Computed values

With PBEsol at r²SCAN's lattice, we obtain for an aluminum-on-silicon substitution adjacent to a carbon-on-oxygen substitution (AlSi–CO) in α-quartz SiO2 in P3_221, trigonal (charge +3, C1 symmetry, local vibrational mode: the only one, mainly a stretch of O-C) (remark: its lab check passed, but had no case like this; the structure may be metastable in r2SCAN) a harmonic wavenumber of 2295 cm-1.
Calculations on a single Cu adatom on a pseudomorphic Cu bilayer on the Rh(111) surface with r²SCAN+rVV10 (remark: not checked against measurements; the program warned about an electronic state; the slab's magnetism may be an artefact; the added element's arrangement is assumed) yield a hopping diffusion barrier in the easiest direction of 0.053 eV.
Calculations on the reaction Hf(OtBu)4 → C16H35HfO4* + H* (by C-H scission; Hf(OtBu)4 = tetrakis(tert-butoxo)hafnium) on bare W(110) (1.48 nm² cell) with rev-vdW-DF2//r²SCAN+rVV10 (remark: not checked against measurements) yield a reaction energy (from the separated reactants to the adsorbed products) of -3.29 eV.
With RPBE//rev-vdW-DF2, we obtain for the reaction NH* + O* → OH* + N* on Ru(10-15) an activation barrier from the separately adsorbed reactants of 0.88 eV.
Calculations on one impact of a neutral 5 eV F atom on clean monoclinic HfO2(-111) surface (incident along the normal, aimed at a point 0.1 Å from the highest Hf atom, on a line that passes 1.69 Å from O at the top and 0.10 Å from Hf 0.9 Å below the top, slab at 0 K, depths below the host's highest atom, negative above it) with r²SCAN molecular dynamics (remark: the total energy wasn't well conserved; one trajectory, not a mean) yield a kinetic energy of the slab (at 1.2 fs) of 0.00 eV, a kinetic energy of the slab (at 9.9 fs) of 0.00 eV, a kinetic energy of the slab (at 18.3 fs) of 0.02 eV, a kinetic energy of the slab (at 26.2 fs) of 0.10 eV, a kinetic energy of the slab (at 34.9 fs) of 0.69 eV and a kinetic energy of the slab (at 38.9 fs) of 1.91 eV.
Calculations on CaPtP in Pmc2_1, orthorhombic (r2SCAN structure, axes a < c < b) with r²SCAN + Boltzmann transport with a constant relaxation time (remark: this method missed its lab check on Hall coefficients for a constant mean free path; its Fermi surface is small, so slight doping could change this greatly; it has a gap, or nearly one, in some functional, so may be no metal; a component's sign depends on the scattering that is assumed; so anisotropic that a polycrystal's value can lie far from the mean) yield an ordinary weak-field Hall coefficient at 295 K (negative if electron-like) (field along a) of 436 ×10⁻¹⁰ m³/C, an ordinary weak-field Hall coefficient at 295 K (negative if electron-like) (field along b) of 300 ×10⁻¹⁰ m³/C, an ordinary weak-field Hall coefficient at 295 K (negative if electron-like) (field along c) of 1.78 ×10⁻¹⁰ m³/C and an ordinary weak-field Hall coefficient at 295 K (negative if electron-like) (averaged over directions) of 246 ×10⁻¹⁰ m³/C.
With r²SCAN+rVV10, we obtain for polar orthorhombic (Pca21) HfO2 with La on 6.25% of the cation sites and F on 3.12% of the anion sites (stress-free, one quasi-random Hf30La2O62F2 cell, uniform polarization reversal with the polar and spacer layers swapping roles) a volume per cation site (at the transition state) of 35.86 Å³ and a calculated band gap (at the transition state) of 5.35 eV.
With HSE06, we obtain for a carbon-on-aluminum substitution adjacent to an oxygen self-interstitial (C_Al–O_i) in alpha-Al2O3 (charge +2, spin 1/2, about C1 symmetry, nucleus: C with 4 O at 1.37 to 1.41 Å, part of the defect, 2.83 Å from the atom with the most spin) an isotropic ¹³C hyperfine coupling a of -3.06 MHz, an axial ¹³C hyperfine coupling b (A∥ = a + 2b) of 0.99 MHz, a net spin on the atom (in its Voronoi cell) of 0.001 electrons and a net p spin on the atom (in its PAW sphere) of 0.001 electrons.